DFT results

| crystal | space group | case | functional | remark | first inflection point of the Cu K-edge with a full core hole [eV] | Cu K-edge first-peak energy with a full core hole [eV] | energy of the strongest Cu K-edge peak (full core hole) [eV] |
|---|---|---|---|---|---|---|---|
| CuCoSe2 | P-42m | element: Cu, hole: whole | r2SCAN, with a whole hole | may be 1 to 2 eV off in a magnet with no gap | 8991.9 | 8999.1 | 8999.1 |